Calculated properties

HISS gives interstitial H at the interface between SiO₂ and Si₀.₅Ge₀.₅(001) strained to the Si lattice (within amorphous SiO₂, 5.4 Å off interface 1, attached to 1 O in charge state q = +1, to 1 Si in charge state q = -1) (remark: one site in one model; one charge is only metastable; its depth differs with its charge; the same calculation in HSE06 missed its lab check) a defect transition level (+1/0) above EV of Si₀.₅Ge₀.₅ of 1.06 eV.
HSE06 hybrid DFT predicts that a Sᵢ center in zincite (zinc oxide) (in the most stable geometry along its diffusion pathway) (remark: a rival form or path lies close; not checked against measurements) has a lowest principal value of the defect elastic dipole, q = +2, Fermi energy at the valence-band maximum (expansion positive) of 22.3 eV, a second-largest principal value of the elastic dipole tensor Pij at q = +2 with the Fermi level at the valence band edge (positive sign for expansion) of 25.8 eV and a P_max(q = +2, EF = E_VBM), largest eigenvalue of the elastic dipole tensor (positive = expansion) of 31.1 eV.
HSE06 on r2SCAN geometries gives an O atom (bonded to 1 Ga and 3 Zn at 1.81 to 2.13 Å) in amorphous In-Ga-Zn-O (In:Ga:Zn = 2:1:3) (defect-free, melt-quenched sample 5) (remark: such values missed their lab check; a learned potential made the glass) a ¹⁷O NMR quadrupolar coupling parameter C_Q of 4.27 MHz.
r2SCAN meta-GGA predicts that an O atom (bonded to 2 Ga and 1 Zn at 1.84 to 2.05 Å) in amorphous gallium-zinc oxide (2:1 Ga:Zn) (defect-free, melt-quenched sample 3) (remark: such values missed their lab check; a learned potential made the glass) has a ¹⁷O NMR quadrupolar coupling parameter C_Q of 6.39 MHz and an EFG asymmetry parameter η of 0.48.
r2SCAN+rVV10 predicts that a top Fe atom (originally bonded to 5 Cl) carrying 1 py (py = pyridine) on (101̄4) surface of FeCl₂ (in-plane supercell area: 1.50 nm2) has an atoms-in-molecules (AIM) Bader charge of Fe of 1.34 e, a summed ligand Bader charge of 0.10 e, a Δz of the Fe atom (positive outward) of 0.34 Å, a shortest Fe–surface bond length of 2.38 Å and a number of bonds still linking the Fe atom to the surface of 5.
r2SCAN meta-GGA predicts that an O atom (bonded to 2 In and 2 Ga at 1.97 to 2.28 Å) in amorphous indium-gallium oxide (1:1 In:Ga) (defect-free, melt-quenched sample 7) (remark: such values missed their lab check; a learned potential made the glass) has a ¹⁷O NMR quadrupolar coupling parameter C_Q of -3.56 MHz and an EFG asymmetry parameter η of 0.54.
RPBE on rescaled r2SCAN geometries gives the V_C–N complex in hexagonal AlTi₂C (P6₃/mmc) (nitrogen absorbed from gaseous N₂ at a site bordered by 6 Ti, counting the cost of creating the vacancy by moving one C to its elemental phase) (remark: not checked against measurements) a solution energy without ZPE correction of -1.52 eV and a solution energy E_sol with r²SCAN ZPE of -1.50 eV.
r2SCAN+rVV10 predicts that a Pb_Al center in tetragonal ordered Ga₀.₅Al₀.₅Sb (P4̄m2) (ordered alloy) has a Bader charge on Pb for defect charge state q = +1 of 0.24 e and a Bader charge on Pb for defect charge state q = 0 of 0.29 e.